Relaxed structures from a DFT study of interstitial H near the interface of orthorhombic HfO2(100) on amorphous SiO2

They can include metastable forms and reference structures, such as a clean host or a free molecule. Learned potentials proposed many of the starting structures, and made any amorphous part.

A periodic cell (HHf50O174Si37, net moment 1 μB), relaxed in HSE06:
262
Lattice="11.2608 0 0 0.0512 11.2991 0 0 0 25.829" pbc="T T T"
O 9.622 7.979 0.027
O 11.146 10.225 0.043
O 6.693 1.083 0.147
O 2.858 6.013 0.153
O 4.931 7.628 0.185
O 9.252 1.909 0.296
O 0.322 6.774 0.329
O 7.221 8.844 0.275
O 4.849 4.142 0.42
O 2.429 10.92 0.374
Hf 2.384 1.841 0.945
Hf 9.06 4.118 0.957
Hf 1.07 4.961 0.956
Hf 3.527 9.286 1.037
Hf 11.222 8.58 1.204
Hf 4.601 5.875 1.279
Hf 6.783 10.689 1.254
Hf 10.404 0.613 1.437
Hf 5.859 2.794 1.354
Hf 8.171 7.384 1.422
O 4.206 1.601 1.787
O 10.852 3.69 1.842
O 8.729 10.71 1.765
O 6.536 6.191 1.877
O 1.833 8.443 1.877
O 0.931 1.088 2.446
O 7.654 3.324 2.417
O 2.002 3.393 2.43
O 5.272 10.059 2.366
O 8.835 5.592 2.589
O 4.133 7.862 2.575
O 9.858 7.91 2.577
O 6.448 1.007 2.725
O 3.197 5.566 2.655
O 10.964 10.202 2.671
O 0.688 6.101 2.931
O 5.285 4.005 3.025
O 7.44 8.647 3.022
O 3.001 10.678 3.029
O 9.758 1.625 3.114
Hf 4.571 0.501 3.595
Hf 0.264 2.835 3.605
Hf 7.014 5.096 3.645
Hf 2.386 7.297 3.587
Hf 9.218 9.666 3.721
Hf 5.543 8.533 3.91
Hf 7.909 1.814 4.004
Hf 3.419 4.069 4.024
Hf 10.259 6.273 4.022
Hf 1.245 10.826 3.974
O 3.493 1.972 4.459
O 10.303 4.214 4.517
O 5.782 6.525 4.452
O 1.153 8.735 4.459
O 8.051 11.062 4.551
O 0.511 1.279 5.014
O 7.287 3.563 5.041
O 5.1 10.307 5.011
O 2.725 5.796 5.109
O 3.71 8.082 5.101
O 9.504 8.079 5.08
O 1.675 3.526 5.215
O 8.444 5.79 5.215
O 6.146 1.342 5.301
O 10.654 10.347 5.254
O 4.684 4.29 5.697
O 0.156 6.503 5.735
O 2.476 11.034 5.694
O 9.114 2.008 5.755
O 6.995 8.812 5.755
H 6.098 8.47 6.149
Hf 4.558 6.42 6.233
Hf 0.084 8.602 6.248
Hf 2.303 1.776 6.255
Hf 9.085 4.043 6.279
Hf 6.836 10.97 6.3
Hf 10.328 0.629 6.607
Hf 5.821 2.92 6.645
Hf 1.378 5.111 6.648
Hf 8.2 7.32 6.646
Hf 3.671 9.607 6.577
O 6.425 6.22 7.112
O 1.903 8.527 7.126
O 4.123 1.752 7.173
O 10.908 3.943 7.159
O 8.642 10.805 7.188
O 0.838 1.132 7.577
O 5.432 10.198 7.626
O 7.608 3.439 7.701
O 3.156 5.656 7.683
O 9.913 7.918 7.668
O 8.783 5.652 7.832
O 10.995 10.181 7.802
O 6.507 1.166 7.935
O 1.995 3.38 7.911
O 4.232 7.959 7.858
O 7.529 8.499 8.343
O 3.087 10.783 8.341
O 9.745 1.755 8.418
O 5.245 3.948 8.423
O 0.777 6.216 8.35
Hf 4.72 0.643 8.925
Hf 0.196 2.875 8.924
Hf 6.916 5.206 8.889
Hf 2.489 7.395 8.864
Hf 9.199 9.703 8.872
Hf 1.238 10.777 9.123
Hf 10.201 6.391 9.205
Hf 7.908 1.928 9.333
Hf 3.416 4.04 9.325
Hf 5.694 8.669 9.28
O 1.207 8.732 9.649
O 5.675 6.581 9.679
O 10.291 4.33 9.828
O 8.252 11.224 9.949
O 3.529 1.956 9.966
O 0.65 1.218 10.075
O 9.575 8.143 10.237
O 5.159 10.44 10.215
O 2.726 5.822 10.251
O 10.677 10.349 10.337
O 7.281 3.707 10.387
O 8.389 5.954 10.38
O 3.883 8.176 10.523
O 6.167 1.458 10.586
O 1.61 3.532 10.601
O 6.979 8.925 10.948
O 4.639 4.299 11.035
O 11.278 6.546 11.019
O 9.11 2.203 11.135
O 2.268 10.813 11.089
Hf 4.447 6.39 11.426
Hf 0.131 8.647 11.428
Hf 2.173 1.55 11.479
Hf 9.011 4.262 11.479
Hf 6.712 10.934 11.638
Hf 9.945 0.411 11.654
Hf 1.243 5.248 11.845
Hf 8.211 7.539 11.828
Hf 5.892 3.046 12.075
O 6.367 6.346 12.141
O 1.823 8.218 12.285
Hf 3.345 9.474 12.288
O 10.819 3.979 12.499
O 0.291 1.479 12.579
O 8.438 11.048 12.566
O 3.016 5.791 12.817
O 3.465 0.994 12.927
O 9.877 8.159 12.872
O 10.961 10.292 12.912
O 8.764 5.788 12.964
O 5.174 10.358 13.044
O 6.08 1.264 13.088
O 4.61 7.72 13.149
O 1.897 3.274 13.238
O 7.455 3.793 13.193
Si 0.287 2.861 13.391
O 7.28 8.244 13.532
O 4.535 3.404 13.556
Si 6.091 7.207 13.554
Si 4.784 0.512 13.743
O 0.813 5.83 13.764
Si 10.32 9.259 14.002
Si 7.8 5.138 14.118
O 2.733 9.843 14.165
Si 2.289 6.105 14.306
Si 3.165 3.496 14.358
O 6.466 5.985 14.595
O 10.997 2.662 14.845
O 0.331 8.709 14.814
O 9.192 9.595 15.11
O 2.898 4.867 15.157
O 2.555 7.419 15.178
Si 1.904 8.906 15.162
O 4.76 0.673 15.37
O 2.843 2.33 15.44
O 8.682 4.971 15.456
O 0.375 0.286 15.964
Si 11.019 1.753 16.177
Si 4.085 1.817 16.332
O 9.485 7.341 16.418
O 5.018 3.15 16.499
O 9.466 1.556 16.575
Si 9.194 8.93 16.601
Si 9.381 5.758 16.696
O 1.823 9.512 16.683
O 10.774 5.005 17.036
Si 0.583 10.447 17.13
O 0.538 2.62 17.293
O 7.452 3.073 17.264
O 7.77 9.139 17.399
O 10.438 9.644 17.376
Si 5.998 3.585 17.705
O 3.662 1.384 17.841
Si 8.642 2.163 17.818
Si 11.03 3.797 18.096
O 6.059 5.157 18.108
O 8.594 5.561 18.076
O 0.908 11.276 18.484
O 8.001 0.953 18.657
O 9.675 3.087 18.665
Si 7.05 8.9 18.86
O 5.526 2.759 19.008
Si 7.299 5.8 18.969
O 5.436 9.045 19.146
Si 4.227 1.853 19.306
O 0.64 4.299 19.331
O 7.28 7.368 19.262
O 1.235 6.873 19.667
Si 8.405 0.079 19.947
O 7.763 9.928 19.882
Si 0.32 10.92 19.944
O 10.032 11.245 20.015
O 4.691 0.551 20.114
O 0.526 9.343 20.066
O 3.267 2.664 20.347
O 7.431 5.053 20.387
Si 1.127 5.413 20.358
O 3.058 8.684 20.372
Si 1.523 8.202 20.548
Si 4.662 8.768 20.566
O 2.598 5.088 20.904
O 0.969 0.45 21.12
O 5.05 4.355 21.183
O 7.968 0.883 21.252
O 5.18 7.427 21.314
Si 3.54 3.898 21.398
Si 4.662 0.176 21.69
Si 6.553 4.611 21.663
O 0.153 5.502 21.652
O 5.023 9.905 21.666
O 1.053 7.913 22.074
O 7.193 3.254 22.232
O 3.24 0.444 22.346
Si 7.216 1.662 22.407
Si 1.669 0.664 22.541
O 5.729 1.05 22.526
O 6.478 5.761 22.803
Si 0.429 6.604 22.814
Si 5.45 7.014 22.858
O 3.346 3.657 22.994
O 1.366 2.136 23.14
O 4.068 6.685 23.611
O 1.214 10.885 23.65
O 10.337 6.762 23.675
O 6.169 8.209 23.711
O 8.066 1.412 23.765
O 1.596 6.198 23.839
Si 2.49 2.847 24.11
Si 2.81 6.941 24.628
O 3.293 1.741 24.945
O 2.645 8.47 25.121
Si 5.864 8.669 25.21
Si 1.122 11.07 25.234
Si 7.886 1.927 25.257
Si 10.128 6.438 25.264
O 1.855 3.574 25.474
O 10.617 4.791 25.514
O 7.4 3.424 25.618
O 5.189 10.091 25.588
O 0.566 1.234 25.759
O 8.586 5.894 25.821

A periodic cell (HHf50O174Si37, net moment 1 μB), relaxed in HSE06:
262
Lattice="11.2608 0 0 0.0512 11.2991 0 0 0 25.829" pbc="T T T"
O 9.635 7.976 0.021
O 11.156 10.222 0.047
O 6.703 1.078 0.151
O 2.867 6.013 0.156
O 4.938 7.633 0.199
O 9.262 1.911 0.296
O 0.333 6.773 0.327
O 7.232 8.847 0.264
O 4.855 4.143 0.424
O 2.438 10.918 0.383
Hf 2.389 1.84 0.949
Hf 9.068 4.118 0.954
Hf 1.081 4.963 0.961
Hf 3.536 9.286 1.053
Hf 11.233 8.576 1.205
Hf 4.609 5.874 1.286
Hf 6.794 10.685 1.259
Hf 10.409 0.612 1.438
Hf 5.867 2.793 1.355
Hf 8.18 7.381 1.407
O 4.211 1.603 1.791
O 10.858 3.699 1.846
O 8.74 10.713 1.76
O 6.546 6.186 1.874
O 1.844 8.441 1.886
O 0.934 1.09 2.449
O 7.659 3.327 2.418
O 2.007 3.394 2.434
O 5.287 10.059 2.385
O 8.844 5.592 2.58
O 4.147 7.87 2.601
O 9.863 7.909 2.567
O 6.452 1.013 2.724
O 3.199 5.57 2.655
O 10.97 10.198 2.677
O 0.701 6.114 2.935
O 5.286 4.005 3.027
O 7.447 8.652 2.988
O 3.006 10.685 3.037
O 9.761 1.63 3.111
Hf 4.578 0.511 3.6
Hf 0.261 2.838 3.607
Hf 7.022 5.095 3.641
Hf 2.402 7.304 3.6
Hf 9.219 9.66 3.723
Hf 5.584 8.553 3.928
Hf 7.914 1.815 4.009
Hf 3.421 4.07 4.022
Hf 10.263 6.274 4.017
Hf 1.246 10.831 3.975
O 3.49 1.974 4.465
O 10.301 4.219 4.519
O 5.783 6.517 4.451
O 1.186 8.743 4.475
O 8.063 11.072 4.537
O 0.51 1.283 5.016
O 7.279 3.561 5.046
O 5.075 10.306 5.017
O 2.737 5.804 5.11
O 3.772 8.082 5.143
O 9.526 8.069 5.061
O 1.672 3.534 5.213
O 8.436 5.799 5.205
O 6.147 1.32 5.304
O 10.656 10.344 5.254
O 4.673 4.28 5.709
O 0.168 6.505 5.729
O 7.02 8.829 5.669
O 2.461 11.041 5.708
O 9.12 2.018 5.754
Hf 4.565 6.398 6.246
H 5.826 8.209 6.163
Hf 0.074 8.6 6.249
Hf 2.295 1.788 6.261
Hf 9.076 4.058 6.281
Hf 6.828 10.915 6.283
Hf 10.32 0.63 6.604
Hf 5.823 2.9 6.648
Hf 1.373 5.114 6.647
Hf 8.142 7.355 6.615
Hf 3.641 9.63 6.592
O 6.419 6.169 7.108
O 1.899 8.53 7.129
O 4.114 1.744 7.175
O 10.902 3.951 7.161
O 8.636 10.801 7.179
O 0.83 1.133 7.579
O 9.88 7.923 7.644
O 5.406 10.2 7.628
O 7.608 3.429 7.704
O 3.154 5.653 7.678
O 8.766 5.657 7.823
O 10.989 10.177 7.803
O 6.499 1.157 7.938
O 1.989 3.38 7.91
O 4.224 7.958 7.859
O 0.769 6.226 8.344
O 7.503 8.509 8.323
O 9.741 1.746 8.418
O 5.241 3.93 8.426
O 3.072 10.783 8.35
Hf 4.719 0.642 8.927
Hf 0.187 2.873 8.924
Hf 6.916 5.194 8.893
Hf 2.482 7.393 8.866
Hf 9.189 9.699 8.864
Hf 1.223 10.779 9.128
Hf 10.182 6.39 9.185
Hf 7.9 1.919 9.329
Hf 3.414 4.029 9.328
Hf 5.68 8.668 9.277
O 1.201 8.731 9.647
O 5.671 6.576 9.672
O 10.281 4.328 9.821
O 8.24 11.216 9.944
O 3.52 1.952 9.969
O 0.636 1.217 10.082
O 2.72 5.815 10.245
O 9.563 8.136 10.223
O 5.146 10.435 10.219
O 10.665 10.342 10.335
O 7.275 3.699 10.39
O 8.382 5.948 10.376
O 3.873 8.17 10.521
O 6.159 1.452 10.588
O 1.602 3.529 10.599
O 6.973 8.92 10.941
O 4.635 4.294 11.036
O 11.268 6.542 11.008
O 9.106 2.199 11.134
O 2.257 10.811 11.093
Hf 4.443 6.384 11.421
Hf 0.122 8.639 11.422
Hf 2.165 1.548 11.482
Hf 9.007 4.257 11.476
Hf 6.706 10.928 11.637
Hf 9.942 0.408 11.654
Hf 1.233 5.248 11.838
Hf 8.203 7.534 11.822
Hf 5.889 3.041 12.078
O 6.362 6.34 12.137
O 1.813 8.213 12.281
Hf 3.336 9.47 12.285
O 10.814 3.976 12.496
O 0.284 1.476 12.584
O 8.432 11.044 12.562
O 3.008 5.788 12.811
O 3.461 0.993 12.928
O 9.868 8.157 12.865
O 10.956 10.287 12.909
O 8.759 5.785 12.96
O 5.166 10.354 13.043
O 6.076 1.259 13.09
O 4.604 7.714 13.145
O 1.893 3.269 13.237
O 7.452 3.789 13.194
Si 0.282 2.861 13.392
O 7.273 8.242 13.525
O 4.532 3.402 13.557
Si 6.085 7.203 13.55
Si 4.779 0.508 13.744
O 0.805 5.827 13.758
Si 10.313 9.255 13.997
Si 7.797 5.136 14.116
O 2.724 9.839 14.16
Si 2.282 6.103 14.3
Si 3.161 3.493 14.357
O 6.463 5.984 14.592
O 10.994 2.667 14.847
O 0.323 8.704 14.81
O 9.186 9.593 15.106
O 2.892 4.866 15.153
O 2.548 7.416 15.173
Si 1.895 8.902 15.159
O 4.755 0.67 15.371
O 2.842 2.33 15.442
O 8.681 4.972 15.454
O 0.375 0.289 15.964
Si 11.019 1.755 16.178
Si 4.084 1.816 16.333
O 9.484 7.342 16.418
O 5.019 3.148 16.498
O 9.467 1.557 16.578
Si 9.192 8.931 16.599
Si 9.38 5.76 16.695
O 1.816 9.509 16.679
O 10.773 5.007 17.035
Si 0.581 10.448 17.128
O 0.539 2.623 17.294
O 7.454 3.074 17.267
O 7.769 9.14 17.398
O 10.434 9.649 17.373
Si 5.999 3.584 17.705
O 3.662 1.384 17.843
Si 8.644 2.165 17.821
Si 11.033 3.8 18.096
O 6.057 5.157 18.108
O 8.592 5.562 18.074
O 0.911 11.274 18.484
O 8.003 0.957 18.662
O 9.678 3.091 18.667
Si 7.053 8.902 18.86
O 5.526 2.76 19.008
Si 7.298 5.8 18.968
O 5.44 9.05 19.149
Si 4.228 1.852 19.307
O 0.647 4.304 19.328
O 7.278 7.369 19.261
O 1.247 6.875 19.665
Si 8.409 0.08 19.949
O 7.771 9.928 19.881
Si 0.323 10.919 19.945
O 10.037 11.249 20.016
O 4.694 0.551 20.114
O 0.526 9.341 20.064
O 3.269 2.662 20.35
O 7.432 5.054 20.386
Si 1.139 5.415 20.355
O 3.062 8.696 20.373
Si 1.528 8.206 20.547
Si 4.666 8.774 20.57
O 2.61 5.089 20.9
O 0.975 0.444 21.123
O 5.057 4.347 21.191
O 7.972 0.881 21.255
O 5.179 7.43 21.316
Si 3.545 3.896 21.4
Si 4.668 0.18 21.692
Si 6.56 4.612 21.666
O 0.166 5.503 21.65
O 5.032 9.909 21.669
O 1.061 7.915 22.074
O 7.206 3.258 22.235
O 3.246 0.446 22.348
Si 7.223 1.665 22.409
Si 1.675 0.661 22.544
O 5.733 1.059 22.526
O 6.484 5.766 22.802
Si 0.44 6.604 22.812
Si 5.453 7.017 22.859
O 3.344 3.658 22.996
O 1.368 2.132 23.144
O 4.076 6.684 23.618
O 10.347 6.758 23.67
O 6.166 8.214 23.713
O 1.225 10.88 23.655
O 8.071 1.411 23.767
O 1.605 6.202 23.84
Si 2.493 2.845 24.113
Si 2.817 6.944 24.634
O 3.297 1.74 24.948
O 2.653 8.471 25.132
Si 5.867 8.672 25.214
Si 1.133 11.066 25.238
Si 7.894 1.925 25.26
Si 10.139 6.434 25.259
O 1.861 3.573 25.478
O 10.628 4.79 25.515
O 7.404 3.421 25.62
O 5.193 10.093 25.602
O 0.574 1.23 25.761
O 8.594 5.89 25.81

A periodic cell (HHf50O174Si37, charge -1), relaxed in HSE06:
262
Lattice="11.2608 0 0 0.0512 11.2991 0 0 0 25.829" pbc="T T T"
O 9.662 7.979 0.022
O 11.182 10.219 0.047
O 6.734 1.083 0.147
O 2.895 6.013 0.139
O 4.948 7.649 0.22
O 9.294 1.916 0.288
O 0.366 6.781 0.329
O 7.251 8.857 0.262
O 4.902 4.168 0.394
O 2.461 10.928 0.38
Hf 2.402 1.841 0.95
Hf 9.093 4.13 0.963
Hf 1.124 4.981 0.992
Hf 3.56 9.315 1.111
Hf 11.262 8.578 1.21
Hf 5.892 2.809 1.341
Hf 4.628 5.878 1.293
Hf 6.818 10.693 1.271
Hf 10.433 0.617 1.442
Hf 8.2 7.393 1.411
O 8.77 10.718 1.749
O 4.234 1.626 1.772
O 10.883 3.72 1.85
O 6.558 6.223 1.887
O 1.864 8.447 1.914
O 0.954 1.095 2.441
O 7.669 3.338 2.411
O 2.02 3.39 2.425
O 5.314 10.057 2.393
O 3.163 5.567 2.603
O 8.851 5.606 2.576
O 9.886 7.917 2.566
O 6.465 1.023 2.718
O 4.161 7.873 2.651
O 11.005 10.196 2.687
O 5.293 4.058 2.988
O 0.716 6.147 2.952
O 7.481 8.672 2.982
O 3.027 10.691 2.991
O 9.774 1.64 3.098
Hf 4.593 0.527 3.602
Hf 0.271 2.854 3.619
Hf 2.43 7.304 3.62
Hf 7.032 5.122 3.654
Hf 9.246 9.669 3.721
Hf 7.928 1.829 4.015
Hf 3.439 4.064 3.993
Hf 10.261 6.291 4.029
Hf 5.637 8.568 3.977
Hf 1.28 10.852 3.985
O 3.511 2.003 4.434
O 10.295 4.232 4.5
O 5.796 6.523 4.492
O 8.095 11.079 4.529
O 1.289 8.753 4.559
O 0.52 1.293 4.988
O 7.287 3.576 5.033
O 5.074 10.341 5
O 2.799 5.778 5.059
O 9.525 8.103 5.062
O 1.681 3.565 5.198
O 8.435 5.825 5.204
O 6.173 1.318 5.293
O 3.906 8.098 5.255
O 10.705 10.339 5.258
O 2.544 11.122 5.644
O 9.132 2.039 5.743
O 4.687 4.261 5.697
O 0.131 6.513 5.726
O 6.926 8.802 5.676
Hf 2.304 1.831 6.265
Hf 9.096 4.085 6.286
Hf 4.513 6.344 6.284
Hf 0.077 8.615 6.274
Hf 6.829 10.874 6.263
Hf 10.305 0.631 6.604
Hf 5.851 2.893 6.646
Hf 8.077 7.407 6.602
Hf 3.651 9.721 6.623
Hf 1.416 5.175 6.663
H 2.127 7.003 6.817
O 10.909 3.968 7.15
O 6.373 6.214 7.11
O 4.143 1.771 7.157
O 8.613 10.785 7.166
O 1.807 9.05 7.332
O 0.828 1.109 7.509
O 9.88 7.917 7.647
O 5.415 10.208 7.633
O 7.639 3.44 7.695
O 3.299 5.461 7.781
O 8.729 5.678 7.823
O 4.203 7.963 7.821
O 10.89 10.206 7.824
O 6.54 1.163 7.928
O 1.991 3.349 7.903
O 7.492 8.513 8.334
O 9.749 1.741 8.401
O 0.74 6.126 8.407
O 3.141 10.92 8.373
O 5.301 3.864 8.462
Hf 2.418 7.321 8.71
Hf 4.767 0.696 8.933
Hf 0.205 2.853 8.9
Hf 6.905 5.197 8.893
Hf 9.171 9.697 8.882
Hf 1.266 10.634 9.041
Hf 10.141 6.384 9.191
Hf 7.922 1.941 9.322
Hf 3.433 4.027 9.347
Hf 5.657 8.677 9.288
O 5.666 6.585 9.672
O 1.194 8.621 9.679
O 10.258 4.304 9.803
O 0.71 1.161 9.984
O 3.578 1.967 10.017
O 8.283 11.233 9.967
O 2.716 5.852 10.246
O 9.548 8.133 10.236
O 5.195 10.474 10.202
O 10.7 10.308 10.339
O 7.291 3.707 10.395
O 8.372 5.949 10.382
O 6.203 1.468 10.591
O 1.598 3.521 10.579
O 3.939 8.224 10.579
O 6.979 8.928 10.945
O 4.652 4.322 11.041
O 11.216 6.512 11.041
O 9.125 2.194 11.129
O 2.259 10.747 11.065
Hf 2.161 1.484 11.421
Hf 4.43 6.416 11.422
Hf 0.125 8.611 11.436
Hf 9.025 4.253 11.467
Hf 9.931 0.38 11.624
Hf 6.709 10.932 11.641
Hf 1.239 5.245 11.816
Hf 8.194 7.533 11.83
Hf 5.891 3.047 12.06
O 6.356 6.353 12.142
O 1.811 8.195 12.318
Hf 3.328 9.464 12.303
O 0.288 1.463 12.522
O 10.822 3.965 12.485
O 8.436 11.04 12.575
O 3.009 5.777 12.811
O 3.424 0.925 12.924
O 9.856 8.157 12.884
O 10.956 10.289 12.916
O 8.758 5.776 12.962
O 5.175 10.335 13.047
O 6.048 1.254 13.074
O 1.897 3.251 13.221
O 7.447 3.776 13.202
O 4.593 7.694 13.196
Si 0.294 2.834 13.35
O 4.523 3.37 13.546
O 7.271 8.231 13.547
Si 6.08 7.193 13.565
Si 4.761 0.491 13.731
O 0.802 5.812 13.749
Si 10.306 9.264 13.999
Si 7.797 5.124 14.111
O 2.727 9.822 14.201
Si 3.152 3.481 14.338
Si 2.275 6.09 14.292
O 6.464 5.965 14.598
O 11.005 2.627 14.807
O 0.306 8.712 14.833
O 2.889 4.851 15.143
O 9.178 9.607 15.112
O 2.516 7.39 15.197
Si 1.884 8.885 15.178
O 4.754 0.664 15.363
O 2.841 2.325 15.44
O 8.682 4.968 15.456
O 0.381 0.279 15.966
Si 11.031 1.751 16.155
Si 4.087 1.812 16.321
O 9.47 7.349 16.424
O 5.029 3.141 16.495
O 9.478 1.563 16.563
Si 9.183 8.939 16.596
Si 9.377 5.763 16.689
O 1.799 9.488 16.707
O 10.777 5.02 17.03
Si 0.571 10.443 17.134
O 0.546 2.635 17.265
O 7.464 3.07 17.269
O 7.758 9.151 17.396
O 10.417 9.656 17.386
Si 6.007 3.581 17.698
O 3.672 1.385 17.839
Si 8.661 2.163 17.811
Si 11.043 3.806 18.079
O 6.064 5.154 18.104
O 8.6 5.56 18.077
O 0.889 11.293 18.483
O 8.032 0.948 18.651
O 9.694 3.088 18.657
Si 7.051 8.907 18.858
O 5.537 2.761 19.006
Si 7.302 5.801 18.964
O 7.276 7.372 19.249
O 5.44 9.059 19.152
Si 4.237 1.856 19.301
O 0.653 4.309 19.316
O 1.253 6.88 19.66
O 7.771 9.93 19.883
Si 0.326 10.926 19.949
Si 8.413 0.081 19.952
O 0.545 9.35 20.048
O 4.707 0.558 20.114
O 10.038 11.238 20.056
O 3.279 2.668 20.344
Si 1.146 5.418 20.347
O 7.435 5.066 20.388
O 3.071 8.692 20.382
Si 1.534 8.209 20.543
Si 4.674 8.782 20.577
O 2.621 5.094 20.882
O 0.985 0.451 21.123
O 7.958 0.898 21.241
O 5.063 4.355 21.193
O 5.203 7.446 21.322
Si 3.55 3.902 21.397
O 0.182 5.506 21.649
Si 4.676 0.194 21.694
Si 6.564 4.625 21.671
O 5.036 9.921 21.673
O 1.05 7.927 22.063
O 7.212 3.27 22.238
O 3.252 0.464 22.341
Si 7.229 1.677 22.413
Si 1.681 0.673 22.548
O 5.739 1.071 22.531
O 6.49 5.779 22.806
Si 0.451 6.611 22.813
Si 5.466 7.037 22.87
O 3.342 3.67 22.99
O 1.371 2.144 23.141
O 4.084 6.715 23.616
O 10.36 6.757 23.672
O 6.176 8.23 23.727
O 1.241 10.885 23.652
O 8.09 1.419 23.759
O 1.626 6.228 23.83
Si 2.496 2.857 24.117
Si 2.829 6.97 24.643
O 3.305 1.745 24.934
O 2.66 8.489 25.155
Si 5.874 8.686 25.233
Si 1.156 11.065 25.24
Si 7.925 1.929 25.259
Si 10.165 6.436 25.268
O 1.876 3.582 25.484
O 10.655 4.802 25.523
O 7.436 3.426 25.609
O 5.207 10.109 25.62
O 0.592 1.231 25.751
O 8.614 5.896 25.811
